Calculated properties

| Compound | Space group | Functional | Remark | ΔHf [eV/atom] |
|---|---|---|---|---|
| In5Sn2 | C2/m, no. 12 | MACE-MPA-0 (machine-learned potential) | doubtful: it relaxed to a cell whose proportions differ from the given one's by over 8% | 0.0 |
| CdHgSSe | Ima2, no. 46 | PBEsol | - | -0.4 |
| KNaMnH6 | P4_2/mmc, no. 131 | LDA | - | -0.1 |
| CeNiAs2 | P4/nmm, no. 129 | PET-OMat-S (machine-learned potential) | - | -0.9 |
| In4BP5 | I-4m2, no. 119 | MACE-MPA-0 (machine-learned potential) | - | 0.0 |
| MnFe7 | I4/mmm, no. 139 | PET-OMat-S (machine-learned potential) | - | 0.0 |
| LiCa2CuO4 | P4/mmm, no. 123 | N12 | - | -1.9 |
| RuPtCuAl6 | P4mm, no. 99 | r2SCAN | - | -0.4 |
| MoHf2Se3Te3 | P3m1, no. 156 | r2SCAN | doubtful: it includes the strain energy of another functional's geometry | -1.0 |
| MoPtTi | Cmmm, no. 65 | OFR2 | doubtful: it includes the strain energy of another functional's geometry | -0.4 |
| Sc4AuAg2Al | R-3m, no. 166 | r2SCAN | - | -0.5 |
| Y3Cu4As4 | Immm, no. 71 | HSE06 | doubtful: it includes the strain energy of another functional's geometry | -0.9 |
| NbSnSe4 | C2/m, no. 12 | r2SCAN+rVV10 | doubtful: it includes the strain energy of another functional's geometry | -0.6 |
| RbLaAs | Imm2, no. 44 | PBEsol | - | -0.4 |
| BaCuZn2 | R3m, no. 160 | rSCAN | - | -0.2 |
| C2H8IN | C2/m, no. 12 | r2SCAN+D4 | - | -0.3 |